First-principles data

Au6 Rh1 Zr2(001) surface (C2/m), 18.7 Å thick
functional: HSE06
calculated band gap: 0.00 eV